Simulation summary

Formula; Symmetry; Theory; DOS near EF (about ±0.2 eV) [states/eV per atom]; Average electron speed at the Fermi level [10⁵ m/s]; Spin polarization around the Fermi energy [%]; Maximum local spin moment [μB]
PdPtFe2; I4/mmm; LDA; 0.655; 4.389; -43.81; 2.864